Calculated properties

Q: What does a search for surface states (r2SCAN+rVV10) give for BaPbS2 (space group R-3m) (remark: may differ on a face or cut of like energy)?
A: The calculated band gap narrowing due to unoccupied surface states is 0.00 eV, the calculated band gap narrowing due to occupied surface states is 0.00 eV and the calculated combined extension of occupied and unoccupied surface states into the gap is 0.00 eV.

Q: What does optB86b-vdW give for Bi2Te3 (space group P-3c1)?
A: The net magnetic moment μ is 0.00 μ_B/atom.

Task: estimate the r2SCAN+rVV10 result for a Sr3Cl2F4(001) slab (space group I4/mmm).
Answer: specific surface energy 0.33 J m⁻²

Q: What does r²SCAN give for WNb4O13 (space group P1)?
A: The calculated band gap E_g is 2.42 eV.